First-principles data

gaseous Cu(NMe2)2 (name: bis(dimethylamido)copper) was studied in r2SCAN-D4//ωB97X-D3(BJ) (remark: not checked against measurements), where its vertical electron detachment energy of the anion equals 1.66 eV. The reaction Mo(CO)6 → Mo(CO)5* + CO* at a full inhibitor layer of trimethoxy(propyl)silane (bound by Si(nPr)(OMe)3 → SiC5H13O2* + CH2O* + ½ H2; 2.0 per nm²) on bare W(110) (1.48 nm² cell) was studied in r2SCAN+rVV10 (remark: not checked against measurements; other bonds change too; the inhibitors move aside, over an unknown barrier), where its ΔE, separated reactants → adsorbed products equals -1.92 eV. Within r2SCAN meta-GGA, C_i at the bcc Mo Σ33 (-2 -13 5)/(-3 -3 2) asymmetric boundary (33.6°) (site ranked 56 of 76 from the most stable by a learned potential, 0.72 solute atoms per nm²) (remark: not checked against measurements) is found to have a solute segregation energy with respect to the most stable solute site in bulk Mo (negative for attraction) of -0.39 eV. one Bi adatom on unsupported monolayer graphene bearing a divacancy in the 555-777 configuration was studied in rev-vdW-DF2 on r2SCAN+rVV10 geometries (remark: the same calculation in r2SCAN+rVV10 missed its lab check), where its E_bind at the most favourable binding site, free-atom reference, positive when bound equals 0.84 eV, its energy at the penetration transition state, referenced to the free atom equals 7.46 eV, its relative energy of the deepest site (zero: adatom on pristine sheet) equals -0.65 eV and its energy at the top of the pass-through path measured from the adatom state on the pristine monolayer equals 7.64 eV. gaseous CF3NF2 (name: pentafluoromethylamine) was studied in binary-encounter-Bethe (BEB) theory on Hartree-Fock orbitals with an ωB97M-V threshold, where its maximum total electron-impact ionization cross section equals 7.37 Å². a Ga dangling bond (backed by two As and one O) near the interface of Al2O3 on Ga-terminated GaAs(001) (0.5 Å into the GaAs from interface 2, the lower cation-terminated (001) face of GaAs against Al2O3, total charge +1, reaction: Ga-H → bare Ga + H in a nearby bond) was studied in r2SCAN meta-GGA (remark: one path at one site in one model; not checked against measurements), where its energy of the transition state relative to the neutral passivated site alone and a hole at the valence edge of GaAs equals 1.76 eV and its energy of the final state relative to the neutral passivated site alone and a hole at the valence edge of GaAs equals 1.64 eV. Within r2SCAN meta-GGA, indium-vacancy–hydrogen complex near the interface of an amorphous Al2O3 film on amorphous In3GaZn2O8 (2.3 Å into the amorphous In3GaZn2O8 from interface 1) (remark: one site in one model; includes a wider rearrangement of the stack; the passivant doesn't stay bonded at the defect; not checked against measurements) is found to have a H binding energy with E_F at the valence band edge of a-In3GaZn2O8 (free-atom reference, positive = bound) of 4.68 eV. The O_i–Ga_Zn pair in indium gallium zinc oxide (InGaZnO4) (P2/m, no. 10) (Ga and Zn ordered in rows, charge 0, spin 1/2, about C1 symmetry, nucleus: Ga with 5 O at 1.88 to 1.92 Å, part of the defect, 1.88 Å from the atom with the most spin) was studied in DD-PBE0 on HSE06 geometries (remark: this charge is never the stable one), where its ⁶⁹Ga nuclear quadrupole coupling eQV_zz/h equals 24.4 MHz and its spin density integrated over the atom's Voronoi cell equals -0.009 electrons. the gas-phase dissociative ionization e⁻ + Ni(CO)2(py) → Ni(CO)2⁺ + pyridine + 2 e⁻ (py: pyridine) was studied in ωB97M-V//ωB97X-D3(BJ) (remark: not checked against measurements; far from the other functionals; the double hybrid and the other functionals disagree), where its thermochemical threshold E_th(0 K) equals 8.22 eV. An O atom (bonded to 1 In and 2 Ga; 2.29 Å from the defect) at an O vacancy holding one H (charge -1; as H on metal; the missing O was bonded to 2 In, 1 Ga and 1 Zn; nearest metals Zn at 1.9 Å, Ga at 2.0 Å, In at 2.1 Å, In at 2.4 Å and Ga at 3.4 Å) in amorphous In-Ga-Zn oxide (In:Ga:Zn = 3:1:2) was studied in LAK on r2SCAN geometries (remark: such values missed their lab check; a learned potential made the glass; it may ionize in a larger cell; metals trap two of the electrons, and in HSE06 such forms are almost never as stable as charge +1), where its ¹⁷O quadrupole coupling C_Q (eQV_zz/h) equals -4.39 MHz. Within rev-vdW-DF2//r2SCAN+rVV10, the ligand transfer O* + CF4 → O-CF3* + F*, which hands F to a top Mo atom (originally bonded to 6 O) on clean α-MoO3(010) (1.29 nm² cell) (remark: not checked against measurements; the slab may be too thin) is found to have an activation energy from the adsorbed state of 2.96 eV, a transition-state energy vs. reactants at infinite separation of 2.84 eV, a barrier height for the reverse reaction of 2.37 eV and an overall barrier (largest rise from any state to a later one) of 2.96 eV. Within r2SCAN-D4//ωB97X-D3(BJ), gaseous Pd(OAc) (name: (acetato)palladium) (remark: not checked against measurements; lacks the spin-orbit correction) is found to have a vertical ionization energy of 8.74 eV and a vertical electron affinity (VEA) of 0.89 eV.